First-principles data

r2SCAN with HSE06 band edges predicts that K(Li) in K₂LiAlH₆ [R-3m] (at the chemical potentials of the host's decomposition phases) has a formation energy in the +2 charge state with the Fermi level at the valence band maximum of -0.34 eV, a formation energy in the 0 charge state with the Fermi level at the valence band maximum of 1.36 eV and a formation energy in the -1 charge state with the Fermi level at the valence band maximum of 5.94 eV.
r2SCAN+rVV10 predicts that the (010) surface of BaS3 [P21212] (ending in half a plane of S over S) has a calculated band gap energy at the crystal face of 0.77 eV.
r2SCAN meta-GGA predicts that a (010)-oriented surface of EuNi₅As₃ [Cmcm] (top layer half a layer of Ni, then 2 Ni and 3 As) has a mean tensile surface stress (τ11 + τ22)/2 of -0.2 N/m.
r2SCAN meta-GGA predicts that a (001)-oriented surface of Ba₂Ag₂CoO₂Se₂ [I4/mmm] (top layer half a layer of Se, then Ba, from the bulk band edges) has an ionisation energy of 4.76 eV.
r2SCAN with HSE06 band edges predicts that N(P) in GaP (optimal growth conditions for forming the defect) (remark: further charges may be stable) has a formation energy in the 0 charge state with the Fermi level at the valence band maximum of 1.33 eV and a formation energy in the -2 charge state with the Fermi level at the valence band maximum of 6.20 eV.
r2SCAN meta-GGA predicts that a (100)-oriented surface of cation-ordered rock-salt Li₃NbO₄ (top layer Li₃O₃, then NbO) has an out-of-plane displacement of outer oxygen atoms (positive away from the slab centre) of 0.06 angstrom.
r2SCAN meta-GGA predicts that a (110)-oriented surface of V₃Al [Pm-3n] (top layer 2 V, then V and, on the other side, top layer 2 Al, then 2 V) has a γ_avg of 2.49 J/m² and an average isotropic surface stress (positive = tensile) of 2.1 N/m.
HSE06 hybrid DFT predicts that N on B's site next to N on B's site in h-BN [P63/mmc] (remark: shallow levels aren't counted) has a most positive stable charge state of 2 e.
PBE0 gives Y(Hf)–C(O) in baddeleyite-type HfO₂ (remark: C_O–Y_Hf(+5) has rearranged away from the named sites; C_O–Y_Hf(+5) may not be converged; the host may rearrange around C_O(+6); C_O(+6) may not be converged) a pair binding energy ((C(O)–Y(Hf))⁺⁵ formed from C(O)⁺⁶ + Y(Hf)⁻¹, positive = bound) of 1.55 eV.
r2SCAN meta-GGA predicts that the (103) surface of ErIrGe2 [Immm] (ending in ErGe2 over 2 Ge) has a γ_surf of 1.20 J/m².
r2SCAN+rVV10 predicts that SnGeS3 [P21/c] has a monolayer thickness excluding van der Waals radii of 7.29 angstrom, a bulk layer spacing d of 7.06 angstrom and a shortest distance between atoms in adjacent layers of 3.56 angstrom.
r2SCAN meta-GGA predicts that a (110)-oriented surface of ordered CuGaSe₁.₅S₀.₅ [C2] (top layer Se, then Ga, from the bulk band edges) has a conduction band minimum below the vacuum level of 4.41 eV.
r2SCAN meta-GGA gives the (101) surface of Sr2CoO4 [I4/mmm] (ending in half a plane of Sr over O) a vacuum work function of 2.56 eV.
HSE06 hybrid DFT gives a (010)-oriented surface of Cr₂SnTeO₈ [Cmmm] (top layer 2 O, then Cr₂SnTeO₄, from the bulk band edges) an ionisation energy of 7.99 eV.
r2SCAN meta-GGA gives tetragonal LaOF a calculated band gap Eg of 5.05 eV.
r2SCAN+U predicts that a (11-1)-oriented surface of pyroxene SrCoGe₂O₆ (top layer SrO, then O) has an energy of filled surface states above the top of the valence band of 0.25 eV and a mean tensile surface stress (τ11 + τ22)/2 of 0.0 N/m.